DFT results

Task: estimate the PBEsol on r²SCAN+rVV10 geometries result for Ce in place of Hf at the 180° domain wall on (010) in polar orthorhombic (Pca21) HfO2 (with the tetragonal pattern kept and the polar layers in register, charge 0, defect at (0, 0, 0) of the non-polar parent's cell, one defect per 53 Å² of wall, wall moving with oxygen staying in its cation tetrahedron) (remark: not checked against measurements).
Answer: barrier for the wall to step through the defect (easier direction) 0.022 eV, barrier for the wall to step through the defect (harder direction) 0.297 eV, highest overall climb for the wall to pass the defect (easier direction) 0.486 eV, highest overall climb for the wall to pass the defect (harder direction) 0.509 eV and barrier for the same area of wall without the defect 0.234 eV

Q: What does r²SCAN+rVV10 give for wurtzite AlN with Sc on an Al site paired with a vacant N site at the 180° domain wall on (10-10) (IDB*-type inversion domain wall (zigzag), defect in the +1 charge state at (0.333, 0.667, 0) and (0.333, 0.667, 0.5) of the non-polar reference cell, areal defect density 1/93 Å⁻², flat-wall migration) (remark: not checked against measurements; uncorrected for its images' field, which can attract the wall)?
A: The barrier for the wall to step through the defect (easier direction) is 2.782 eV, the barrier for the wall to step through the defect (harder direction) is 3.309 eV, the highest overall climb for the wall to pass the defect (easier direction) is 3.323 eV and the highest overall climb for the wall to pass the defect (harder direction) is 3.599 eV.

Task: estimate the r²SCAN+rVV10 result for W in place of Hf at the 180° domain wall on (010) in polar orthorhombic (Pca21) Hf0.5Zr0.5O2 (with the tetragonal pattern reversed and the polar layers in register, which is locally Pbca, cations ordered in planes that alternate along c, charge +2, defect at (0, 0, 0) of the non-polar parent's cell, one defect per 53 Å² of wall, wall moving with oxygen crossing the cation plane) (remark: not checked against measurements; uncorrected for its images' field, which can attract the wall).
Answer: barrier for the wall to step through the defect (easier direction) 0.894 eV, barrier for the wall to step through the defect (harder direction) 0.919 eV, highest overall climb for the wall to pass the defect (easier direction) 1.035 eV and highest overall climb for the wall to pass the defect (harder direction) 1.035 eV

Task: estimate the r²SCAN on r²SCAN+rVV10 geometries result for Y in place of Hf at the 180° domain wall on (010) in polar orthorhombic (Pca21) Hf0.5Zr0.5O2 (with the tetragonal pattern reversed and the polar layers in register, which is locally Pbca, cations ordered in planes that alternate along c, at +1% biaxial strain across the polar axis, charge -1, defect at (0, 0, 0) of the non-polar parent's cell, one defect per 53 Å² of wall, wall moving with oxygen crossing the cation plane) (remark: not checked against measurements; uncorrected for its images' field, which can attract the wall).
Answer: barrier for the wall to step through the defect (easier direction) 0.918 eV, barrier for the wall to step through the defect (harder direction) 0.937 eV, highest overall climb for the wall to pass the defect (easier direction) 0.918 eV and highest overall climb for the wall to pass the defect (harder direction) 0.937 eV

Q: What does PBEsol on r²SCAN+rVV10 geometries give for Sr_Hf at the 180° domain wall on (100) in polar orthorhombic HfO2 (space group Pca2_1) (with the tetragonal pattern reversed and the polar layers in register, charge -2, defect at (0, 0, 0) of the non-polar parent's cell, one defect per 51 Å² of wall, wall moving with oxygen crossing the cation plane) (remark: not checked against measurements; uncorrected for its images' field, which can attract the wall)?
A: The barrier for the wall to step through the defect (easier direction) is 0.088 eV, the barrier for the wall to step through the defect (harder direction) is 0.316 eV, the highest overall climb for the wall to pass the defect (easier direction) is 0.456 eV and the highest overall climb for the wall to pass the defect (harder direction) is 0.518 eV.

Task: estimate the HSE06 on r²SCAN+rVV10 geometries result for Mg in place of Al at the 180° domain wall on (21-30) in wurtzite AlN (an IDB* with a kink every 2½ cells, whose step moves those kinks, charge -1, one defect per 82 Å² of wall) (remark: not checked against measurements; uncorrected for its images' field, which can attract the wall).
Answer: barrier for the wall to step through the defect (easier direction) 0.900 eV, barrier for the wall to step through the defect (harder direction) 0.908 eV, highest overall climb for the wall to pass the defect (easier direction) 1.112 eV and highest overall climb for the wall to pass the defect (harder direction) 1.169 eV

Q: What does PBEsol on r²SCAN+rVV10 geometries give for F in place of O at the 180° domain wall on (11-20) in R3c LiNbO3 (the Y wall, charge +1, defect at (0.875, 0.25, 0.625) of the non-polar parent's rhombohedral cell, one defect per 82 Å² of wall) (remark: not checked against measurements; uncorrected for its images' field, which can attract the wall)?
A: The barrier for the wall to step through the defect (easier direction) is 0.059 eV, the barrier for the wall to step through the defect (harder direction) is 0.079 eV, the highest overall climb for the wall to pass the defect (easier direction) is 0.222 eV and the highest overall climb for the wall to pass the defect (harder direction) is 0.258 eV.

Q: What does HSE06 on r²SCAN+rVV10 geometries give for substitutional Al on the Ti site at the 180° domain wall lying in the (100) plane of tetragonal PbTiO3 (a and b fixed to the SrTiO3 lattice, q = -1, defect site (0.5, 0.5, 0.5) in the paraelectric reference cell, 65 Å² of wall per defect, wall kept planar as it moves) (remark: not checked against measurements; uncorrected for its images' field, which can attract the wall; may not be converged with the cell's length)?
A: The barrier for the wall to step through the defect (easier direction) is 0.293 eV, the barrier for the wall to step through the defect (harder direction) is 0.294 eV, the highest overall climb for the wall to pass the defect (easier direction) is 0.539 eV and the highest overall climb for the wall to pass the defect (harder direction) is 0.540 eV.